r2SCAN+SOC run on CsTlRuBr6 [P312] finished: spin splitting ΔEVB = 90 meV, valence-band spin-splitting strength αv = 0.33 eV Å, conduction-band spin splitting Δc = 31 meV, spin-splitting coefficient αCB = 0.19 eV Å
r2SCAN+SOC run on Rb2Ca2BiP [P4mm] finished: spin splitting ΔEVB = 0.00 meV, conduction-band spin splitting Δc = 0.00 meV, spin-splitting coefficient αCB = 0.16 eV Å
r2SCAN+SOC run on NH4(HF)7F [P21/c] finished: spin splitting ΔEVB = 0.00 meV, valence-band spin-splitting strength αv = 0.00 eV Å, conduction-band spin splitting Δc = 0.00 meV, spin-splitting coefficient αCB = 0.00 eV Å
r2SCAN+SOC run on CsRb2InI4 [P2/m] finished: spin splitting ΔEVB = 0.00 meV, valence-band spin-splitting strength αv = 0.00 eV Å, conduction-band spin splitting Δc = 0.00 meV, spin-splitting coefficient αCB = 0.00 eV Å
r2SCAN+SOC run on LiCeBr5 [C2/c] finished: spin splitting ΔEVB = 0.00 meV, valence-band spin-splitting strength αv = 0.00 eV Å, conduction-band spin splitting Δc = 0.00 meV, spin-splitting coefficient αCB = 0.00 eV Å
r2SCAN+SOC run on K2TeS3 [P21/c] finished: spin splitting ΔEVB = 0.00 meV, valence-band spin-splitting strength αv = 0.00 eV Å, conduction-band spin splitting Δc = 0.00 meV, spin-splitting coefficient αCB = 0.00 eV Å
r2SCAN+SOC run on CaLa2H8 [Immm] finished: spin splitting ΔEVB = 0.00 meV, valence-band spin-splitting strength αv = 0.00 eV Å, conduction-band spin splitting Δc = 0.00 meV, spin-splitting coefficient αCB = 0.00 eV Å
r2SCAN+SOC run on Ti2ON2 [P1] finished: spin splitting ΔEVB = 5 meV, conduction-band spin splitting Δc = 0.00 meV